[r2SCAN and HSE06] CoNa5O2S (P4/mmm, No. 123): frequency of the strongest IR mode = 757 cm-1, highest infrared intensity among the vibrational modes = 875 km/mol, infrared intensity sum = 2226 km/mol, maximum polar LO phonon wavenumber = 816 cm-1
[r2SCAN meta-GGA] Na2Te4O9 (P-1, No. 2): frequency of the strongest IR mode = 603 cm-1, highest infrared intensity among the vibrational modes = 1414 km/mol, infrared intensity sum = 11039 km/mol, maximum polar LO phonon wavenumber = 819 cm-1
[r2SCAN meta-GGA] HfCaGeO5 (C2/c, No. 15): frequency of the strongest IR mode = 544 cm-1, highest infrared intensity among the vibrational modes = 1266 km/mol, infrared intensity sum = 6873 km/mol, maximum polar LO phonon wavenumber = 843 cm-1
[r2SCAN meta-GGA] In2F3 (C2/m): frequency of the strongest IR mode = 260 cm-1, highest infrared intensity among the vibrational modes = 331 km/mol, infrared intensity sum = 1767 km/mol, maximum polar LO phonon wavenumber = 419 cm-1
[r2SCAN+rVV10 and r2SCAN] Pd3K2Se4 (Fddd, No. 70): frequency of the strongest IR mode = 87 cm-1, highest infrared intensity among the vibrational modes = 118 km/mol, infrared intensity sum = 515 km/mol, maximum polar LO phonon wavenumber = 255 cm-1
[r2SCAN meta-GGA] Sr2ZnO6H6 (P2_1/c, No. 14): frequency of the strongest IR mode = 3668 cm-1, highest infrared intensity among the vibrational modes = 997 km/mol, infrared intensity sum = 7422 km/mol, maximum polar LO phonon wavenumber = 3685 cm-1
[r2SCAN+U and HSE06] Cr8O21 (P-1, No. 2): frequency of the strongest IR mode = 759 cm-1, highest infrared intensity among the vibrational modes = 8083 km/mol, infrared intensity sum = 26681 km/mol, maximum polar LO phonon wavenumber = 1097 cm-1
[r2SCAN meta-GGA] Y2BaO4 (Cmcm, No. 63): frequency of the strongest IR mode = 212 cm-1, highest infrared intensity among the vibrational modes = 1692 km/mol, infrared intensity sum = 5977 km/mol, maximum polar LO phonon wavenumber = 600 cm-1
[r2SCAN meta-GGA] BeAlSiO5H (P2_1/c, No. 14): frequency of the strongest IR mode = 914 cm-1, highest infrared intensity among the vibrational modes = 771 km/mol, infrared intensity sum = 6874 km/mol, maximum polar LO phonon wavenumber = 3735 cm-1
[r2SCAN meta-GGA] RuTaSb (F-43m, No. 216): frequency of the strongest IR mode = 233 cm-1, highest infrared intensity among the vibrational modes = 1787 km/mol, infrared intensity sum = 2015 km/mol, maximum polar LO phonon wavenumber = 292 cm-1
[r2SCAN meta-GGA] PaNa3F8 (I4/mmm, No. 139): frequency of the strongest IR mode = 398 cm-1, highest infrared intensity among the vibrational modes = 903 km/mol, infrared intensity sum = 2636 km/mol, maximum polar LO phonon wavenumber = 516 cm-1
[r2SCAN+U and HSE06] V3BaO8 (P-1, No. 2): frequency of the strongest IR mode = 750 cm-1, highest infrared intensity among the vibrational modes = 3196 km/mol, infrared intensity sum = 17224 km/mol, maximum polar LO phonon wavenumber = 966 cm-1
[r2SCAN+U and HSE06] CoCa2SbO6 (P2_1/c, No. 14): frequency of the strongest IR mode = 308 cm-1, highest infrared intensity among the vibrational modes = 987 km/mol, infrared intensity sum = 9449 km/mol, maximum polar LO phonon wavenumber = 738 cm-1
[r2SCAN+rVV10 and r2SCAN] HfBa2SeS3 (Immm, No. 71): frequency of the strongest IR mode = 355 cm-1, highest infrared intensity among the vibrational modes = 1052 km/mol, infrared intensity sum = 4566 km/mol, maximum polar LO phonon wavenumber = 420 cm-1
[r2SCAN+rVV10 and r2SCAN] Cs4PbCl6 (R-3c): frequency of the strongest IR mode = 124 cm-1, highest infrared intensity among the vibrational modes = 423 km/mol, infrared intensity sum = 1297 km/mol, maximum polar LO phonon wavenumber = 187 cm-1
[r2SCAN+rVV10 and r2SCAN] Sr2GeSe4 (P2_1, No. 4): frequency of the strongest IR mode = 280 cm-1, highest infrared intensity among the vibrational modes = 206 km/mol, infrared intensity sum = 1248 km/mol, maximum polar LO phonon wavenumber = 308 cm-1
[r2SCAN meta-GGA] Na4Al3Si3O12Cl (P-43n): frequency of the strongest IR mode = 970 cm-1, highest infrared intensity among the vibrational modes = 3987 km/mol, infrared intensity sum = 12506 km/mol, maximum polar LO phonon wavenumber = 1071 cm-1
[r2SCAN meta-GGA] Nb2Mg3O8 (Cmce, No. 64): frequency of the strongest IR mode = 752 cm-1, highest infrared intensity among the vibrational modes = 1665 km/mol, infrared intensity sum = 9799 km/mol, maximum polar LO phonon wavenumber = 891 cm-1
[r2SCAN meta-GGA] CuGaSeS (I212121): frequency of the strongest IR mode = 333 cm-1, highest infrared intensity among the vibrational modes = 154 km/mol, infrared intensity sum = 813 km/mol, maximum polar LO phonon wavenumber = 354 cm-1
[r2SCAN meta-GGA] beta-Zn2P2O7 (C2/m): frequency of the strongest IR mode = 1063 cm-1, highest infrared intensity among the vibrational modes = 2092 km/mol, infrared intensity sum = 8629 km/mol, maximum polar LO phonon wavenumber = 1220 cm-1
[r2SCAN+rVV10 and r2SCAN] BaK4Br6 (Cmcm, No. 63): frequency of the strongest IR mode = 128 cm-1, highest infrared intensity among the vibrational modes = 139 km/mol, infrared intensity sum = 808 km/mol, maximum polar LO phonon wavenumber = 174 cm-1
[r2SCAN meta-GGA] Suzuki-type Li6MgBr8 (Fm-3m): frequency of the strongest IR mode = 158 cm-1, highest infrared intensity among the vibrational modes = 3786 km/mol, infrared intensity sum = 4721 km/mol, maximum polar LO phonon wavenumber = 342 cm-1
[r2SCAN+rVV10 and r2SCAN] In3BiS4 (Cc, No. 9): frequency of the strongest IR mode = 196 cm-1, highest infrared intensity among the vibrational modes = 598 km/mol, infrared intensity sum = 3574 km/mol, maximum polar LO phonon wavenumber = 315 cm-1
[r2SCAN meta-GGA] Mo2ScTlO8 (P-3m1, No. 164): frequency of the strongest IR mode = 789 cm-1, highest infrared intensity among the vibrational modes = 7232 km/mol, infrared intensity sum = 12180 km/mol, maximum polar LO phonon wavenumber = 972 cm-1